Computed values

Ta2TiSiC4 [P3m1], (11-20) surface, 8.2 Å film by HISS → density of states within about 0.2 eV of the Fermi level 0.216 states/eV per atom
ordered PdIn0.75Al0.25 [P4/mmm] by SevenNet-0 (machine-learned potential) → shear modulus (Hill average) 19.03 GPa, Young's modulus (Hill average) 54.47 GPa, elastic constant C11 139.0 GPa, elastic constant C12 121.9 GPa, elastic constant C13 130.1 GPa, elastic constant C33 164.8 GPa